Calculated properties

| formula | space group | system | method | E_vac − EF [eV] |
|---|---|---|---|---|
| TaNiP(112) | Pnma | spin-restricted | r2SCAN | 4.61 |
| Zn₁₂As₇Te₂(112) | C2/m | - | r2SCAN | 5.12 |
| Nb₃V₂Ge₃C(213̄0) | P6₃/mcm | - | r²SCAN+rVV10 | 4.65 |
| YZr₂N(041) | Cmmm | - | r2SCAN | 2.71 |
| Sb4Te | P-3m1 | (0001) surface | r²SCAN+D4 | 4.10 |
| Hf2CSb2 | P-3m1 | (0001) surface | r2SCAN | 4.65 |
| Li₂PdGeO₄(101) | Pnnm | - | r2SCAN | 5.09 |
| Ni₂PtAl₃(001) | Cmmm | spin-restricted | r2SCAN | 4.39 |
| Hf₂TaW₃(112̄6) | R3̄m | - | r2SCAN | 3.72 |
| TmRhGe(201) | Pnma | - | r2SCAN | 3.70 |
| NaLi3Rh2O6 | C2/m | (001) surface | r2SCAN | 2.23 |
| La₂Pt₅B₂(102) | P4/mmm | - | LDA | 4.09 |
| NiCuBi2 | P-3m1 | (01-12) surface, no spin | r2SCAN | 4.31 |
| Mn2Co3Ge | P-3m1 | (10-14) surface | r2SCAN | 4.50 |
| AcSn₃(331) | Pm3̄m | - | r2SCAN | 3.52 |
| rhodium aluminide(010) | Pnma | - | r2SCAN | 4.19 |
| Mg₂NiRhSb₂(112) | P4̄m2 | spin-restricted | r2SCAN | 4.28 |
| PdPt₃Bi₄(112̄0) | P3̄m1 | - | PBEsol | 4.38 |
| PtCuZn2 | I4/mmm | (111) surface | r²SCAN+rVV10 | 4.61 |
| La₂ON(101̄4) | R3̄m | - | r2SCAN | 2.07 |
| Ni₂Zn₃Sn₂(101̄0) | P6₃/mmc | spin-restricted | r2SCAN | 4.43 |
| La₃Si₂(101̄0) | R3̄ | - | r2SCAN | 2.79 |
| KMo₂O₅(001) | P1̄ | - | r2SCAN | 1.71 |
| Ti4Ge3Si | P21/m | (012) surface | r2SCAN | 4.06 |
| TaCoNi2 | I4/mmm | (114) surface | r2SCAN | 4.40 |
| Ho₃Pt₂(310) | P4/mbm | - | r2SCAN | 3.29 |
| MgSb₂(114) | Immm | - | r²SCAN+rVV10 | 4.36 |
| Hf₂In₄Sn(110) | P4/mbm | - | PBEsol | 4.28 |
| SrCoAl₄(102) | Pmma | spin-restricted | PBEsol | 3.49 |
| Ta2Ru4SnGe | P-3m1 | (10-13) surface | r2SCAN | 4.52 |
| In₂Te(022̄1) | P3̄m1 | - | r²SCAN+rVV10 | 3.83 |
| CaIr₂Si₂(001) | I4/mmm | - | r2SCAN | 2.12 |